SiO<sub>2</sub> (P6<sub>2</sub>22) by r2SCAN meta-GGA => formation energy -3.01 eV per atom [lab value: SiO2 (phase not stated): formation enthalpy -910.9 kJ/mol (298 K)]
Be<sub>2</sub>Sn<sub>3</sub>Se<sub>3</sub>S<sub>3</sub>Cl<sub>4</sub> (P-1) by r2SCAN meta-GGA => formation energy -0.91 eV per atom